First-principles data

Au2Sb3 (space group R-3m), (10-11) surface; r2SCAN+rVV10; WF 4.90 eV
Y4Ni2Zn3 (space group Cmmm, no. 65), (1 1 1) surface, spin polarization neglected; r2SCAN; WF 3.57 eV
FeCoAl2 (space group P4/mmm, no. 123), (1 1 1) surface; r2SCAN; WF 4.67 eV
La2Ni2Ge (space group Immm), (011) surface, no spin; r2SCAN; WF 2.26 eV
Heusler Co2FeGe (space group Fm-3m, no. 225), (1 1 1) surface; r2SCAN; WF 4.68 eV
Zr2MoIn (space group Fm-3m, no. 225), (1 1 0) surface; r2SCAN; WF 4.24 eV
TaOs3 (space group Pm-3m, no. 221), (2 1 1) surface; r2SCAN; WF 4.67 eV
MoMn2B4 (space group Immm), (112) surface; r2SCAN; WF 4.75 eV